DFT results

Q: What does r²SCAN+rVV10 give for amorphous In57Sn43 oxide (remark: a learned potential made the glass)?
A: The density is 6.740 g/cm³, the Young's modulus is 115.316 GPa, the mean coordination of the cations is 5.808, the mean bond length is 2.121 Å and the formation energy is -1.771 eV/atom.

Q: What does r²SCAN+rVV10 give for a-C (ρ = 3.4 g/cm³) (remark: a learned potential made the glass; the glass is under strong stress; this method failed its lab check; its conductivities tend to be low)?
A: The Allen-Feldman thermal conductivity (600 K) is 4.52 W/(m K).